* Ca2CdO3 (Immm): SevenNet-0 (machine-learned potential) mean atomic volume 14.0 Å³/atom
* Sr3Cu2O5 (Immm): DFT (PBEsol) mean atomic volume 13.7 Å³/atom
* WZrC2 (P-6): r2SCAN meta-GGA mean atomic volume 12.2 Å³/atom
* SrNiMn2 (R3m): DFT (PBEsol) (remark: not the ground state) mean atomic volume 19.5 Å³/atom